DFT results

We ran PBEsol on C2 Nb1 Si1 (P6_3mc) and found that its enthalpy of formation is 0.1 eV/atom.

We ran PBEsol on Al1 Ga1 P2 (Pmc2_1) and found that its mean atomic volume is 20 Å^3/atom.

We ran r²SCAN on Sc3GaAlN5 (I4mm) (-1.5% biaxial strain in the (001) plane) and found that its perpendicular strain ε⊥ along the (001) normal is 1.113 %.

When Al3 As2 Ga1 P2 (Pm) is calculated with LDA, the me* is 0.17 m_e.

When PbSb2Te4 (I-4m2) is calculated with PET-OMat-S (machine-learned potential), the mean atomic volume is 35 Å^3/atom.

When As5 Ga1 Sr6 (P6_3/mcm) is calculated with PET-OMAD-S (machine-learned potential), the mean atomic volume is 33 Å^3/atom.

We ran mBJ on Li3 N1 O4 (Pnma) and found that its me* is 1.80 m_e.

When austenite (Fe) is calculated with SevenNet-l3i5 (machine-learned potential) (remark: not the ground state), the aggregate compressional wave velocity VP is 4.968 km/s, the transverse wave speed cT in a polycrystalline solid is 2.813 km/s and the Debye temperature from elastic constants is 423.2 K. Experimentally, Fe (Im-3m) has a longitudinal speed of sound of 5920 m/s, or 5.92 km/s (acoustic wave velocities) and a transverse speed of sound of 3225 m/s (polycrystal, soft iron). Experimentally, Fe (α, bcc) has a Debye temperature of 464 K (calorimetric, low-temperature limit).

When Fe1 Pd1 Pt2 (P4/mmm) is calculated with EAM (force field) (remark: not the ground state), the mean atomic volume is 14 Å^3/atom.

We ran PBEsol+U on As1 Cr1 I1 Li1 (P3m1) (remark: without LO-TO splitting) and found that its highest Γ-point phonon frequency is 319 cm⁻¹.

We ran PBEsol on a sheet of ReSeS and found that its average DOS within approximately ±0.2 eV of the Fermi level is 0.740 states/eV per atom.

When Al1 Cu2 Ga1 O4 (P-3m1) (ε_[0001] = -1%, uniaxial) is calculated with PBEsol, the mean atomic volume is 10 Å^3/atom.

When C1 N2 V2 W1 (Amm2) (biaxial ε∥ = +3%, (001) plane) is calculated with PBEsol, the mean atomic volume is 10 Å^3/atom.

When Mg3 O4 Zn1 (R-3m) is calculated with AM05, the calculated band-gap energy is 3.2 eV.

When Hf1 S8 Sn2 Zr1 (C2/m) is calculated with MACE-MPA-0+D3(BJ) (machine-learned potential), the Hill shear modulus is 25.32 GPa, the polycrystalline Young's modulus (Hill) is 65.46 GPa, the isotropic Poisson ratio (VRH) is 0.293, the aggregate compressional wave velocity VP is 4.325 km/s, the transverse wave speed cT in a polycrystalline solid is 2.342 km/s and the Debye temperature from elastic constants is 274.1 K.

We ran PBE on B1 Ni3 Ta3 (Fd-3m) and found that its cell parameter a is 11.44 Å.